Simulation summary

Task: estimate the DFT-PBE result for a neutral platinum-on-calcium antisite defect (PtCa) in CaPt3O4 (Pm-3n) (32-atom cell, from the pure elements).
Answer: ΔEf 8.94 eV

Q: What does DFT-PBEsol give for a neutral missing titanium atom (VTi) in FeB-type titanium monosilicide (Pnma) (32-atom cell)?
A: The mean outward NN displacement Δr around the defect is -0.095 Å and the maximum host-atom displacement Δr_max is 0.135 Å.

Q: What does PBEsol+U give for a free-standing 2D crystal of CuSnO2 (P4mm) (1 layer)?
A: The theoretical E_gap is 0.00 eV.

Q: What does CHGNet 0.3.0 (machine-learned potential) give for a (100)-oriented TiIrO4 surface (Cmmm) (12.8 Å film)?
A: The E_surf is 0.70 J m⁻².

Q: What does DFT (LDA) give for titanium orthosilicate (Cmmm)?
A: The cell parameter a is 6.189 Å, the b-axis lattice constant is 6.239 Å, the cell parameter along the c axis is 2.764 Å, the density ρ is 4.355 g/cm^3, the average distance from each atom to its closest neighbor is 1.810 Å and the smallest interatomic separation is 1.790 Å.

Q: What does DFT (LDA) give for ordered Hf0.5Ti0.5Cl4 (P-1)?
A: The theoretical E_gap is 2.37 eV.

Task: estimate the PBE+D3(BJ) result for a free-standing 2D crystal of BiNbC2 (R3m) (2 layers).
Answer: average distance from each atom to its closest neighbor 2.120 Å, separation of the outermost nuclei along the surface normal 10.85 Å and average layer spacing d_avg 7.178 Å

Q: What does PBE+D3(BJ) give for a niobium-on-molybdenum substitution (NbMo) in ordered W0.5Mo0.5S2 (P-6m2) (under +2% of biaxial strain in the (0001) plane, 1 in 4)?
A: The substitution energy is -0.68 eV.

Task: estimate the DFT-r2SCAN result for ordered TiSi0.5Ge1.5 (C2).
Answer: theoretical E_gap 0.00 eV

Task: estimate the r²SCAN+D3(BJ) result for silica (I4/mcm).
Answer: theoretical maximum gap around the Fermi energy 5.674 eV and theoretical gap between the highest occupied and lowest unoccupied levels 5.674 eV
Experimentally, SiO2 (quartz, P3121) has a band gap of 9.0 eV (approximate).

Task: estimate the rev-vdW-DF2 result for a neutral missing hafnium atom (VHf) in rock-salt hafnium nitride (32-atom cell).
Answer: D(E) averaged from about 0.4 eV below to about 0.4 eV above EF 0.277 states/eV per atom

Q: What does PBE+D3(BJ) give for a sheet of WSSe (R3m) (1 layer) (remark: doubtful)?
A: The conduction band minimum below the vacuum level is 3.23 eV.